First-principles data

Au diffusion along the coincidence interface of Rh(111) with Al-terminated α-Al2O3(0001), matched at 3:1 surface cells, rotated by 30°, Al2O3 strained by -2.2% and -2.2% by DFT (r2SCAN) (remark: this method missed its lab check; an idealized interface; the cell's two interfaces act on each other across the thin layer) -> migration energy of the Au–vacancy pair on Rh sites along [-101] 1.70 eV, migration energy of the Au–vacancy pair on Rh sites along [1-21] 1.70 eV